Simulation summary

Crystal & Symmetry & Case & experimental value & Functional & Result \\
\hline
InGa5Se5S & Cm & - & - & r2SCAN+D3(BJ) & theoretical smallest direct gap 1.399 eV \\
RbBr$_{2}$Cl & Cm, monoclinic & (010) surface plane, 5.1 Å thick & - & HSE & theoretical smallest direct gap 3.681 eV \\
PtSSe & R$\bar{3}$m, rhombohedral & two-dimensional crystal, layer number N = 1 & - & HSE06+D3 & theoretical smallest direct gap 2.490 eV \\
ordered HfS$_{1.5}$Se$_{0.5}$ & Pm, monoclinic & two-dimensional crystal, layer number N = 1 & - & HISS+SOC & theoretical smallest direct gap 2.059 eV; hole mass (harmonic mean over directions) 0.239 m_e \\
Sc$_{2}$Se$_{3}$ & P$\bar{3}$m1, trigonal & two-dimensional crystal, 2 monolayers & bulk Sc2Se3 (Fddd): band gap = 2.13 eV & HSE06+D3 & theoretical smallest direct gap 2.914 eV \\
NaO & P6$_{3}$/mmc, hexagonal & (11$\bar{2}$0) surface plane, 5.5 Å thick & - & HISS & theoretical smallest direct gap 3.676 eV \\
LiCaAs & Pnma & - & - & HISS & theoretical smallest direct gap 2.166 eV \\
CdHg$_{2}$S$_{3}$ & Cc, monoclinic & (010) surface plane, 6.2 Å thick & - & HISS+SOC & theoretical smallest direct gap 2.320 eV \\